compound  symmetry  method  remark  result
ScIr2Al  #225  DFT (r2SCAN)  -  calculated density 12.67 g/cm3; average nearest-neighbor distance ⟨dNN⟩ 2.688 angstrom; lattice parameter a 6.208 angstrom; average distance from the Al site to its 8 nearest neighbors 2.688 angstrom
HgMg3S4  R3m  DFT-PBEsol  -  calculated density 3.585 g/cm3; average nearest-neighbor distance ⟨dNN⟩ 2.458 angstrom; lattice parameter a 4.046 angstrom; cell parameter along the c axis 39.37 angstrom; average distance from the Mg site to its 4 nearest neighbors 2.455 angstrom
LiCuIn2Se2S2  #5  hybrid DFT (HSE06)  -  calculated density 4.571 g/cm3; average nearest-neighbor distance ⟨dNN⟩ 2.424 angstrom; lattice parameter a 8.083 angstrom; b lattice parameter 11.48 angstrom; cell parameter along the c axis 5.709 angstrom; lattice parameter β (conventional cell) 134.3 degrees
CuAl5  #164  DFT (r2SCAN)  -  calculated density 3.648 g/cm3; average nearest-neighbor distance ⟨dNN⟩ 2.693 angstrom; lattice parameter a 2.806 angstrom; cell parameter along the c axis 13.25 angstrom; average distance from the Cu site to its 6 nearest neighbors 2.580 angstrom
Ca2ZnIn2  #12  DFT (r2SCAN)  -  calculated density 4.672 g/cm3; average nearest-neighbor distance ⟨dNN⟩ 2.936 angstrom; lattice parameter a 11.39 angstrom; b lattice parameter 4.640 angstrom; cell parameter along the c axis 11.31 angstrom; lattice parameter β (conventional cell) 116.8 degrees
Nb2TaVSn4Sb4  #107  DFT (r2SCAN)  -  calculated density 8.851 g/cm3; average nearest-neighbor distance ⟨dNN⟩ 2.870 angstrom; lattice parameter a 5.574 angstrom; cell parameter along the c axis 16.66 angstrom; average distance from the Sn site to its 8 nearest neighbors 2.860 angstrom
Mo2Cr3  #139  DFT (r2SCAN)  -  calculated density 8.809 g/cm3; average nearest-neighbor distance ⟨dNN⟩ 2.556 angstrom; lattice parameter a 2.971 angstrom; cell parameter along the c axis 14.86 angstrom; average distance from the Mo site to its 14 nearest neighbors 2.751 angstrom
ZnSnO3  #140  hybrid DFT (HSE06)  -  calculated density 6.580 g/cm3; average nearest-neighbor distance ⟨dNN⟩ 2.056 angstrom; lattice parameter a 5.526 angstrom; cell parameter along the c axis 7.672 angstrom; average distance from the Zn site to its 8 nearest neighbors 2.524 angstrom
LiLa2AgO2Se2  #115  hybrid DFT (HSE06)  -  calculated density 6.202 g/cm3; average nearest-neighbor distance ⟨dNN⟩ 2.523 angstrom; lattice parameter a 4.106 angstrom; cell parameter along the c axis 9.251 angstrom; average distance from the Se site to its 4 nearest neighbors 2.668 angstrom
SnTe2  #166  r2SCAN+D3(BJ)  -  calculated density 6.536 g/cm3; average nearest-neighbor distance ⟨dNN⟩ 2.967 angstrom; lattice parameter a 4.162 angstrom; cell parameter along the c axis 56.99 angstrom; average distance from the Te site to its 3 nearest neighbors 2.968 angstrom
CaIn2GeCl6  #146  hybrid DFT (HSE06)  -  calculated density 3.080 g/cm3; average nearest-neighbor distance ⟨dNN⟩ 2.790 angstrom; lattice parameter a 7.494 angstrom; cell parameter along the c axis 18.46 angstrom; average distance from the Ge site to its 6 nearest neighbors 2.676 angstrom
Ca3CdO  #221  DFT (r2SCAN)  -  calculated density 3.575 g/cm3; average nearest-neighbor distance ⟨dNN⟩ 2.637 angstrom; lattice parameter a 4.870 angstrom; average distance from the Cd site to its 12 nearest neighbors 3.444 angstrom
Nb2TiGeC4  #156  DFT (r2SCAN)  -  calculated density 5.498 g/cm3; average nearest-neighbor distance ⟨dNN⟩ 2.042 angstrom; lattice parameter a 3.386 angstrom; cell parameter along the c axis 10.78 angstrom; average distance from the Ge site to its 4 nearest neighbors 2.029 angstrom
FePtPd3Mn3  #25  DFT (r2SCAN)  not the ground state  calculated density 10.35 g/cm3; average nearest-neighbor distance ⟨dNN⟩ 2.678 angstrom; lattice parameter a 3.758 angstrom; b lattice parameter 3.958 angstrom; cell parameter along the c axis 7.933 angstrom; average distance from the Mn site to its 12 nearest neighbors 2.762 angstrom
VRu2HfN4  #156  DFT (r2SCAN)  -  calculated density 9.865 g/cm3; average nearest-neighbor distance ⟨dNN⟩ 2.058 angstrom; lattice parameter a 2.894 angstrom; cell parameter along the c axis 11.31 angstrom; average distance from the Hf site to its 6 nearest neighbors 2.271 angstrom
Ba2RuFeSe6  Fm-3m  DFT-PBEsol  -  calculated density 6.330 g/cm3; average nearest-neighbor distance ⟨dNN⟩ 2.650 angstrom; lattice parameter a 9.831 angstrom; average distance from the Se site to its 2 nearest neighbors 2.458 angstrom